## wurtzite GaN (space group P6_3mc), Pt_{Ga}, charge 0, spin 3/2, about C3v symmetry, nucleus: N with 3 Ga at 1.93 to 1.94 Å and 1 Pt at 2.10 Å, 2.1 Å from the atom with the most spin, mean of 4 alike
PBEsol on HSE06 geometries results
isotropic ¹⁴N hyperfine coupling a: 8.28 MHz
axial ¹⁴N hyperfine coupling b (A∥ = a + 2b): 2.96 MHz
quadrupole coupling eQVzz/h of ¹⁴N: 1.09 MHz
net spin on the atom (in its Voronoi cell): 0.293 electrons

## beta-Si3N4 (space group P63/m), P on Si's site, charge -2, spin 1/2, about C1 symmetry, nucleus: N with 2 Si at 1.64 Å, 2.45 Å from the atom with the most spin
DD-PBE0 on HSE06 geometries results
remark: this charge is never the stable one
isotropic ¹⁴N hyperfine coupling a: 37.6 MHz
axial ¹⁴N hyperfine coupling b (A∥ = a + 2b): 4.47 MHz
quadrupole coupling eQVzz/h of ¹⁴N: -1.45 MHz
net spin on the atom (in its Voronoi cell): 0.102 electrons

## w-AlN, H_{i}-N_{i} associate, charge -1, spin 1/2, about Cs symmetry, nucleus: N with 4 Al at 1.76 to 1.94 Å and 1 N at 2.00 Å, part of the defect and with the most spin
PBEsol on HSE06 geometries results
remark: this charge is never the stable one
isotropic ¹⁴N hyperfine coupling a: 24.5 MHz
axial ¹⁴N hyperfine coupling b (A∥ = a + 2b): 28.6 MHz
quadrupole coupling eQVzz/h of ¹⁴N: 2.97 MHz
net spin on the atom (in its Voronoi cell): 0.514 electrons

## c-BN, V_{B}, charge -2, spin 1/2, about C3v symmetry, nucleus: N with 3 B at 1.47 to 1.48 Å, 2.77 Å from the atom with the most spin, mean of 3 alike
hybrid DFT (HSE06) results
isotropic ¹⁴N hyperfine coupling a: 5.74 MHz
axial ¹⁴N hyperfine coupling b (A∥ = a + 2b): 2.87 MHz
quadrupole coupling eQVzz/h of ¹⁴N: -3.03 MHz
field-gradient asymmetry η: 0.03
net spin on the atom (in its Voronoi cell): 0.049 electrons
net s spin on the atom (in its PAW sphere): 0.003 electrons

## Si2N2O (space group Cmc21), B on Si's site, charge +1, spin 1, about C1 symmetry, nucleus: N with 1 B at 1.65 Å and 2 Si at 1.80 to 1.82 Å, 2.66 Å from the atom with the most spin
DD-PBE0 on HSE06 geometries results
isotropic ¹⁴N hyperfine coupling a: 15.6 MHz
axial ¹⁴N hyperfine coupling b (A∥ = a + 2b): 19.5 MHz
quadrupole coupling eQVzz/h of ¹⁴N: 4.09 MHz
net spin on the atom (in its Voronoi cell): 0.819 electrons

## HfO2 (space group Pca21), N on O's site, charge 0, spin 1/2, on the O site with 3 Hf at a mean 2.10 Å, about C1 symmetry, nucleus: N with 3 Hf at 2.10 to 2.18 Å, part of the defect and with the most spin
hybrid DFT (HSE06) results
remark: the electron may be partly the host's own
isotropic ¹⁴N hyperfine coupling a: 18.8 MHz
axial ¹⁴N hyperfine coupling b (A∥ = a + 2b): 37.0 MHz
quadrupole coupling eQVzz/h of ¹⁴N: 6.11 MHz
field-gradient asymmetry η: 0.14
net spin on the atom (in its Voronoi cell): 0.841 electrons
net s spin on the atom (in its PAW sphere): 0.017 electrons

## diamond cubic Si, N_{Si}, charge 0, spin 1/2, about C3v symmetry, nucleus: N with 3 Si at 1.84 Å, part of the defect, 3.14 Å from the atom with the most spin
PBEsol on HSE06 geometries results
isotropic ¹⁴N hyperfine coupling a: 40.6 MHz
axial ¹⁴N hyperfine coupling b (A∥ = a + 2b): 1.35 MHz
quadrupole coupling eQVzz/h of ¹⁴N: -2.67 MHz
net spin on the atom (in its Voronoi cell): 0.061 electrons